Computed values

DFT-r2SCAN predicts that orthorhombic perovskite lanthanum indate (temperature: 600 K) has a median free path (heat carriers) of 16 nm, a median speed (heat carriers) of 2.6 km/s and a median lifetime (heat carriers) of 4.9 ps.